{"formula": "amorphous In-Ga oxide (In:Ga = 2:1)", "case": "O atom (neighbours Ga at 1.83 Å (which has 4 O), In at 2.10 Å (6 O), In at 2.40 Å (5 O); 2.37 Å from the defect) at interstitial H (charge -1; as H on metal; nearest metals In at 1.9 Å, In at 2.0 Å, In at 2.3 Å, Ga at 3.2 Å and In at 3.3 Å)", "xc": "r2SCAN", "remark": "such values missed their lab check; a learned potential made the glass; usually not the lowest form at this charge", "¹⁷O quadrupolar coupling constant C_Q [MHz]": 4.79, "quadrupole asymmetry parameter η": 0.61}